Calculated properties

r²SCAN + spin-orbit coupling run on monoclinic Cd₂PCl₂ in P2₁/c finished: valence-band spin splitting Δ_v = 0.00 meV, k-linear spin-splitting coefficient of the valence band = 0.00 eV Å, CB spin splitting = 0.00 meV, spin-splitting coefficient α for conduction electrons = 0.00 eV Å
r2SCAN run on tetragonal Mn₂Pt₉Al in P4/mmm finished: shear modulus = 89.0 GPa, elastic modulus (E) = 237 GPa, Poisson's ratio = 0.33, crystallographic density D_x = 17.6 g/cm³, bulk modulus of elasticity = 233 GPa, Ranganathan–Ostoja-Starzewski anisotropy index = 0.31